DFT results

BiSbTe$_{5}$ (space group Cm) was studied in HSE06+D3(BJ) (remark: doubtful: it includes the strain energy of another functional's geometry), where its mixing enthalpy with respect to C2/m Sb$_{2}$Te$_{5}$ and C2/m Bi$_{2}$Te$_{5}$ equals 1.811 meV per atom.